Simulation summary

In-Ga-Zn oxide (amorphous, 4:1:1 metal atomic ratio), O atom (neighbours In at 2.09 Å (which has 5 O), In at 2.10 Å (5 O), In at 2.13 Å (5 O), In at 2.26 Å (5 O); 2.72 Å from the defect) at an O vacancy (charge 0; the missing O was bonded to 3 In and 2 Zn; nearest metals In at 1.5 Å, In at 2.3 Å, In at 2.4 Å, Zn at 2.4 Å and Zn at 2.5 Å) / LAK ΔSCF on r2SCAN geometries (remark: not checked against measurements; a learned potential made the glass) / XPS chemical shift ΔEb of the O 1s level relative to its mean in the defect-free film 0.54 eV
α-cristobalite SiO2(101) with 4.9 single silanols per nm², band of the symmetric C-H stretch of CH3 bonded to Hf (one mode per cell) at the reacting site after the step O-H* + HfCp2Me2 → O-Hf(C5H5)2Me* + CH4, 1.6 nm² cell / PBEsol (remark: such values missed their lab check in r2SCAN+rVV10; the product may have lower forms) / band position (harmonic approximation) 2909 cm-1
monoclinic ZrO2 (space group P21/c), Mg on Zr's site next to Ti on Zr's site, charge 0, atom: Mg with 7 O at 2.02 to 2.38 Å, part of the defect / PBEsol ΔSCF on r2SCAN geometries (remark: such values missed their lab check, which had only other elements; the frozen core may make Mg's shifts 10 to 20% too large) / Mg 2p XPS chemical shift vs. Mg on the Zr site (q = -2) 0.61 eV
single W adatom at an A step (with a square microfacet) of Mg(0001) / RPBE (remark: the same calculation in r2SCAN+rVV10 missed its lab check on metal adatoms; the adatom is metastable, as it's lower once it enters or rearranges the surface) / ΔE_ads at the bottom of the step, from the free atom (negative for exothermic adsorption) -3.116 eV
clean SrO-terminated tetragonal SrTiO₃(001) surface after substitution of 0.8 O nm⁻² by 2 Br each, reaction O(surface) + 2 HBr(g) → 2 Br(surface) + H2O(g), 1.21 nm² cell / HSE06//r2SCAN+rVV10 (remark: not checked against measurements) / mean energy of reaction for building up this coverage from zero -3.83 eV
bare Ta(110), ordered monolayer of the phosphonic acid C11H23O3P (R-PO(OH)2 → RPO3H* + ½ H2, R = undec-10-enyl) / rev-vdW-DF2 (remark: not checked against measurements; a small difference, which magnifies errors) / reaction energy per additional molecule as coverage goes from 3.72 to 4.35 nm⁻² (negative if favourable) -3.4 eV / reaction energy per additional molecule as coverage goes from 4.35 to 5.21 nm⁻² (negative if favourable) -2.6 eV
the gas-phase ion-pair formation e⁻ + ScCl2(NEtMe) → ScCl2⁻ + NEtMe⁺ (rearranged) + e⁻ / CCSD(T)//ωB97X-D3(BJ) (remark: not checked against measurements; spin-contaminated) / thermodynamic threshold (T = 0 K) 7.76 eV
In-Ga-Zn oxide (amorphous, 1:3:6 metal atomic ratio), Ga atom (bonded to 4 O at 1.80 to 1.87 Å), defect-free, quenched sample 8 / LAK on r2SCAN geometries (remark: such values missed their lab check; a learned potential made the glass) / C_Q (e²qQ/h) of ⁷¹Ga 26.1 MHz
OH on clean Cu(110), coverage 0.93 per nm², intact / rev-vdW-DF2 (remark: the same calculation in r2SCAN+rVV10 missed its lab check) / E_ads (negative for stable adsorption) -3.45 eV
[Cu(C₂H₃O₃)(H₂O)] in water, distorted T-shaped, singlet, ligand bound by 1 alcohol OH and 1 carboxyl O, protonated at coordinated alcohol O; ligand, in any protonation state: glycolate / B3LYP-D4/C-PCM with no outer waters / harmonic frequency of the highest-energy normal mode 3806 cm-1
reconstructed clean monoclinic HfO₂(001) in which each replaced O then gave way to 2 Br, at 0.9 per nm², recoil ejection of Br from the surface, kick along the outward normal to the Br atom, which has 3 Br-Hf bonds to the surface and lies 0.69 Å below the highest atom, 1.06 nm² cell at 0 K, one trajectory after a recoil of 6.328 eV / r2SCAN molecular dynamics / instantaneous restoring force experienced by Br at time 136.81 fs 0.45 eV/Å
diamond cubic Si (space group Fd-3m), Au on Si's site next to Ge on Si's site, net spin 2 μB at charge +1 and 3 μB at charge 0 / DD-r2SCAN (remark: the spin is unsure; such values missed their lab check) / classical (Franck-Condon) emission energy for radiative electron capture at charge +1 0.84 eV / vertical photoionisation energy for electron release from charge state 0 1.01 eV / vertical emission energy for radiative hole capture at charge state 0 0.14 eV / vertical optical transition energy for hole ionization at q = +1 0.31 eV
gas-phase dissociation Mg(OH)(hfac)⁺ → Mg(hfac)⁺ + OH, hfac: hexafluoroacetylacetonato / ωB97M-V//ωB97X-D3(BJ) (remark: not checked against measurements) / D(0 K) 1.70 eV
amorphous Si₂N₂O network, reaction Si-O + CH3OH → Si-OCH3 + H-O of one molecule with one Si-O bond, at one 1.64 Å bond picked as typical, with the attacked Si bonded to 1 O and 3 N, and the leaving O to 2 Si at an angle of 114° to the bond / PBE0-D3(BJ) on r2SCAN+rVV10 geometries (remark: a learned potential made the glass; the attacked bond doesn't fully break) / calculated HOMO–LUMO gap of the product cell at Γ 5.08 eV
Rh(CH₂CHCH₂)₃ on the (111) surface of rhodium precovered with 1.9 CH₂CHCH₂ species per nm², 1.57 nm² cell / optB88-vdW//rev-vdW-DF2 (remark: the same calculation in rev-vdW-DF2 missed its lab check on clean surfaces) / adsorption energy (negative values indicate binding) -1.56 eV
reaction Ru(hfac)2(CO)2* → Ru(hfac)2(CO)* + CO* on Ru(0001) precovered with 3.8 CO per nm², 1.59 nm² cell, hfac: hexafluoroacetylacetonate / RPBE//rev-vdW-DF2 / transition-state energy relative to that on the clean surface, both referenced to the gas phase 1.16 eV